Calculated properties

borophosphosilicate glass with three B and two P to 14 Si (modelled as Si28B6P4O75), reaction Si-O + CH3OH → Si-OCH3 + H-O of one molecule with one Si-O bond, at one 1.63 Å bond picked for a low transition state, with the attacked Si bonded to 4 O, and the leaving O to 1 P and 1 Si at an angle of 151° to the bond, at the transition state by r²SCAN+rVV10 (remark: the glass is a bond-switching model) => Si–O distance for the scissile bond (attacked to departing atom) 2.17 Å, d(Si–O) between the attacked atom and the O from the molecule 1.75 Å, distance between the attacking molecule's oxygen and the transferring hydrogen 1.02 Å, distance of the transferred hydrogen atom from the leaving oxygen atom 1.50 Å
amorphous SiO2 of low density, reaction Si-O + HCl → Si-Cl + H-O of one molecule with one Si-O bond, at one 1.64 Å bond picked for a low product, with the attacked Si bonded to 4 O, and the leaving O to 2 Si at an angle of 134° to the bond, with the molecule beside it, before it reacts by r²SCAN+rVV10 (remark: the glass is a bond-switching model) => Si–O distance for the scissile bond (attacked to departing atom) 1.65 Å, d(Si–Cl) between the attacked atom and the Cl from the molecule 4.65 Å, distance between the attacking molecule's chlorine and the transferring hydrogen 1.28 Å, distance of the transferred hydrogen atom from the leaving oxygen atom 2.25 Å
amorphous Zn2SiO4, reaction Si-O + NH3 → Si-NH2 + H-O of one molecule with one Si-O bond, at one 1.63 Å bond picked for a low transition state, with the attacked Si bonded to 4 O, and the leaving O to 1 Si and 2 Zn at angles of 112° and 141° to the bond, with the molecule beside it, before it reacts by r²SCAN+rVV10 (remark: a learned potential made the glass; other bonds change too) => Si–O distance for the scissile bond (attacked to departing atom) 1.62 Å, d(Si–N) between the attacked atom and the N from the molecule 3.09 Å, distance between the attacking molecule's nitrogen and the transferring hydrogen 1.02 Å, distance of the transferred hydrogen atom from the leaving oxygen atom 2.69 Å